First-principles data

At the r2SCAN+rVV10 level, the band of the rock of CH3 bonded to In (the lower in wavenumber of 2 such; 2 modes per cell) at the reacting site after the step Hf-O-H* + InMe3 → Hf-O-InMe2* + CH4 (earlier: HfCl4 binds at O-H and loses Cl as HCl, then H2O replaces the grafted group's Cl with OH, releasing HCl (three times)) on alpha-cristobalite SiO₂ (101) surface carrying 4.9 × 10¹⁴ single silanols/cm² (1.6 nm² cell) (remark: such values missed their lab check in r2SCAN+rVV10; the product may have lower forms; less sure, as it couples to atoms that were held) shows a harmonic wavenumber (intensity-weighted mean) of 692 cm-1 and a harmonic wavenumber with D in place of H of 522 cm-1.